Computed values

crystal  symmetry  case  theory  remark  E_surf [J/m²]
Zr3In(100) slab  P4/mmm, No. 123  -  r²SCAN+rVV10  -  1.86
Cu2ZnSiSe3S(221) slab  Cm, No. 8  -  r²SCAN+rVV10  -  0.62
LaIr2Al2(201) slab  P4/nmm, No. 129  -  DFT-r2SCAN  -  1.65
La3SnO(111) slab  Pm-3m, No. 221  -  r²SCAN+rVV10  -  1.12
Ti5SiSb2(100) slab  I4/mcm, No. 140  -  DFT-r2SCAN  -  1.48
Ba2Ag3InSn4  P-4m2  (110) surface  DFT-r2SCAN  -  0.66
Be2TeSe(112) slab  P-4m2, No. 115  -  r²SCAN+rVV10  -  0.58
TiNiGa  P-62m  (0001) surface  DFT-r2SCAN  -  2.05
Os2Ge3  Pbcn  (111) surface  DFT-r2SCAN  -  1.95
Ag2InBS4  I-4  (102) surface  DFT-r2SCAN  -  0.41
HoScOs(11-21) slab  P-62m, No. 189  -  DFT-r2SCAN  -  1.44
V2NiGa(010) slab  Immm, No. 71  -  DFT-r2SCAN  -  2.13
BeAl2S4  I-42m  (114) surface  DFT-r2SCAN  -  0.70
NiSnF6  R-3  (01-12) surface  r²SCAN+U  may be polar  1.58
Ti3Mn  Fm-3m  (210) surface  DFT-r2SCAN  perhaps lowered by a distortion  2.07
Ga4Sb3As  P-43m  (110) surface  r²SCAN+rVV10  -  0.69
Tb2Al  Pnma  (112) surface  DFT-r2SCAN  -  1.25
Cd3Te2S(101) slab  Cc, No. 9  -  r²SCAN+rVV10  -  0.42
CsSb2S4(110) slab  P-1, No. 2  -  r²SCAN+rVV10  -  0.31
GdFe4B(20-21) slab  P6/mmm, No. 191  -  DFT-r2SCAN  -  2.24
Ba2La2O5(130) slab  Pbam, No. 55  -  DFT-r2SCAN  -  0.72
CoRu3(100) slab  Cmmm, No. 65  -  DFT-r2SCAN  -  2.78
MoP2  Cmc21  (111) surface  r²SCAN+rVV10  -  1.93
Sr5Bi2O2(101) slab  P4/mmm, No. 123  -  DFT-r2SCAN  -  0.63
Dy2Mn12P7  P-6  (10-10) surface  DFT-r2SCAN  -  1.55
InBi2Te(310) slab  P4/mmm, No. 123  -  r²SCAN+rVV10  -  0.41
La2Al7(10-10) slab  P-3m1, No. 164  -  DFT-r2SCAN  -  0.96
Pt4Cu3Ge  I4/mmm  (116) surface  DFT-r2SCAN  -  1.57
defect chalcopyrite cadmium gallium telluride(110) slab  -  -  DFT-r2SCAN  may be polar  0.42
Tl3S2(101) slab  Pm, No. 6  -  r²SCAN+rVV10  perhaps lowered by a distortion  0.39
Cu2ZnSnTe2Se2(12-1) slab  C2, No. 5  -  r²SCAN+rVV10  -  0.53
Ca3Bi4(100) slab  Fdd2, No. 43  -  DFT-r2SCAN  -  0.49